DFT results

ZnO, Bi_Zn, total magnetic moment 0 μB for q = +3 and 1 μB for q = +2
functional: hybrid DFT (HSE06)
remark: such values missed their lab check
Franck–Condon shift dFC in charge state +3, from the geometry of charge state +2: 1.02 eV
Franck–Condon shift dFC in charge state +2, from the geometry of charge state +3: 1.12 eV

monoclinic ZrO2 (No. 14), Tc_Zr, total magnetic moment 3 μB for q = 0 and 2 μB for q = -1
functional: hybrid DFT (HSE06)
remark: such values missed their lab check
Franck–Condon shift dFC in charge state 0, from the geometry of charge state -1: 0.84 eV
Huang–Rhys factor S for relaxation in charge state 0 from the geometry of charge state -1: 13
energy of the effective phonon mode at charge 0, 1D configuration coordinate for the 0/-1 transition: 56 meV
Franck–Condon shift dFC in charge state -1, from the geometry of charge state 0: 0.82 eV
Huang–Rhys factor S for relaxation in charge state -1 from the geometry of charge state 0: 13
energy of the effective phonon mode at charge -1, 1D configuration coordinate for the 0/-1 transition: 54 meV

beta-Si3N4, C_Si–V_N pair, 3-fold Si-coordinated N site, mean distance 1.73 Å, total magnetic moment 0 μB for q = +3 and 1 μB for q = +2
functional: hybrid DFT (HSE06)
remark: one charge is never the lowest (negative U); such values missed their lab check
Franck–Condon shift dFC in charge state +3, from the geometry of charge state +2: 1.97 eV
Huang–Rhys factor S for relaxation in charge state +3 from the geometry of charge state +2: 65
energy of the effective phonon mode at charge +3, 1D configuration coordinate for the +3/+2 transition: 28 meV
Franck–Condon shift dFC in charge state +2, from the geometry of charge state +3: 1.92 eV
Huang–Rhys factor S for relaxation in charge state +2 from the geometry of charge state +3: 48
energy of the effective phonon mode at charge +2, 1D configuration coordinate for the +3/+2 transition: 37 meV

quartz (SiO2) (No. 154), Al_Si–V_O pair, net spin moment: 0 μB for charge +1, 1 μB for charge 0, metastable defect configuration for charge 0
functional: HISS
remark: one charge is never the lowest (negative U); such values missed their lab check
Franck–Condon shift dFC in charge state +1, from the geometry of charge state 0: 1.85 eV